PBEsol gives a sheet of SnGeTe2 (remark: doubtful: it includes the strain energy of another functional's geometry) a formation energy of -0.04 eV per atom.
r2SCAN gives Fe2KSe2 (space group I4/mmm) a theoretical band gap of 0.00 eV.
r2SCAN predicts that Ag2ScAlO4 (space group P2/m, monoclinic) (superlattice period 3 + 3) has a hole mass (harmonic mean over directions) of 1.468 m_e.
LDA predicts that a sheet of Ta2CSeTe (remark: doubtful) has a work function of 5.26 eV.
PET-OMAD-S (machine-learned potential) predicts that VAgAu (space group C2/m, monoclinic) (superlattice period 2 + 2) has a shear modulus (Hill average) of 54.80 GPa, a Young's modulus (Hill average) of 144.3 GPa, a Poisson's ratio (Hill average) of 0.317, a longitudinal speed of sound in a polycrystal of 4.023 km/s, a transverse speed of sound in a polycrystal of 2.085 km/s and an elastic Debye temperature of 277.9 K.
PBEsol predicts that Cs2Al2BiAsH2 (space group P3m1, trigonal) (superlattice period 2 + 2) has a volume of 26.7 Å³ per atom.
r2SCAN gives Cu4SnGeS6 (space group P1, triclinic) (superlattice period 2 + 2) (remark: doubtful: it includes the strain energy of another functional's geometry) a formation energy of -0.43 eV per atom.
PET-OMat-S (machine-learned potential) gives CdHgTe2 (space group P4/nmm, tetragonal) (superlattice period 4 + 4) a volume of 29.7 Å³ per atom.
optB88-vdW gives Ag2O3 (space group Fdd2, orthorhombic) a theoretical band gap of 0.38 eV.
r2SCAN predicts that In4SeS (space group R3m, rhombohedral) (superlattice period 1 + 1) has a volume of 26.4 Å³ per atom.
r2SCAN+rVV10 gives CoNi3Se2S2 (space group P-42m) (2 + 2 superlattice) a magnetic moment of 0.18 μB per atom.
PBEsol predicts that ZrTiIr4Cu2 (space group P4/mmm) (2 + 2 superlattice) has a volume of 14.2 Å³ per atom.
BEEF-vdW gives Ga2Se2Te (space group I4_1md, tetragonal) an onset of strong absorption (10 per μm) of 2.481 eV, a reflectance at 589 nm of 28.18 %, a refractive index at 589 nm of 3.254, an extinction coefficient at 589 nm of 0.163, a refractive index at 193 nm of 1.734 and an extinction coefficient at 193 nm of 1.941.
r2SCAN+rVV10 predicts that Ba2AgIrS4 (space group C2/m) (1 + 1 superlattice) has a formation energy of -1.25 eV per atom.
PBEsol gives Pd2AlCu (space group Pmmm, orthorhombic) (superlattice period 3 + 3) a density of states within about 0.4 eV of the Fermi level of 0.284 states/eV per atom, a shear modulus (Hill average) of 65.81 GPa, a Young's modulus (Hill average) of 175.7 GPa, a Poisson's ratio (Hill average) of 0.335, a longitudinal speed of sound in a polycrystal of 5.329 km/s and a transverse speed of sound in a polycrystal of 2.654 km/s.
HSE06 predicts that MgTaPtAu (space group P4/mmm) (2 + 2 superlattice) has a density of states within about 0.4 eV of the Fermi level of 0.404 states/eV per atom.
PBEsol predicts that Ba2MoWO8 (space group P2/c, monoclinic) (superlattice period 2 + 2) (remark: doubtful) has a hole mass (harmonic mean over directions) of 3.018 m_e.
PBEsol gives MnPtNi2 (space group I-4m2) (remark: not the ground state) a density of states within about 0.4 eV of the Fermi level of 1.435 states/eV per atom, a spin polarisation near the Fermi level of 31.67 % and a largest spin moment on one atom of 2.918 μB.
r2SCAN+rVV10 predicts that PtTeS (space group P3m1, trigonal) has a density of states within about 0.4 eV of the Fermi level of 0.272 states/eV per atom.
WC predicts that NaSrHgBi (space group F-43m) has a theoretical band gap of 0.29 eV.
PET-MAD-S 1.6 (machine-learned potential) gives ZnSnGePBi (space group P1, triclinic) an elastic Debye temperature of 198.2 K.
r2SCAN predicts that Sr4GeSi3 (space group Pmm2, orthorhombic) has a density of 3.768 g/cm³, a mean distance to the nearest neighbour of 2.896 Å, a lattice constant a of 4.085 Å, a lattice constant b of 4.827 Å, a lattice constant c of 11.34 Å and a mean distance from Sr to its 7 nearest neighbours of 3.301 Å.
PBEsol+D3(BJ) predicts that AgCuAuI4 (space group I-4, tetragonal) has a density of states within about 0.4 eV of the Fermi level of 0.720 states/eV per atom.
SCAN predicts that ScSe (space group P6_3/mmc, hexagonal) (remark: doubtful: it includes the strain energy of another functional's geometry) has a formation energy of -1.80 eV per atom.
PBEsol gives LaCoBi2 (space group P4/nmm, tetragonal) a formation energy of -0.47 eV per atom.
r2SCAN predicts that SrCaMo2O8 (space group I-4, tetragonal) (superlattice period 1 + 1) has a density of 4.473 g/cm³, a mean distance to the nearest neighbour of 1.902 Å, a lattice constant a of 5.332 Å, a lattice constant c of 11.69 Å, a mean distance from Sr to its 8 nearest neighbours of 2.562 Å and a mean distance from Ca to its 8 nearest neighbours of 2.500 Å.
r2SCAN predicts that V2RuPt (space group Pmmm) (3 + 3 superlattice) has a volume of 13.8 Å³ per atom.
SevenNet-0 (machine-learned potential) gives La2Ni2SnSiN2 (space group P4mm) (1 + 1 superlattice) a bulk modulus of 134 GPa.
HSEsol predicts that a sheet of CaMgSbI (two layers, turned 180°, I over I) has an electron affinity of 3.56 eV.
LDA gives BaCaMg4Sb4 (space group Cmmm, orthorhombic) (superlattice period 1 + 1) (remark: doubtful: it includes the strain energy of another functional's geometry) a formation energy of -0.68 eV per atom.
optB88-vdW gives V2CSn MAX phase a density of states within about 0.4 eV of the Fermi level of 0.799 states/eV per atom.
r2SCAN gives La4MgAgPb2 (space group P4/mmm, tetragonal) (superlattice period 3 + 3) a density of states within about 0.4 eV of the Fermi level of 0.829 states/eV per atom.